Computed values

## Be$_{3}$Se$_{3}$TeZn (space group Pm, No. 6)
evGW0@r²SCAN results
computed band gap: 2.8 eV

## AlZn$_{3}$ (space group C2/m, No. 12), (010)-plane biaxial strain: -2%
HISS results
computed band gap: 0.0 eV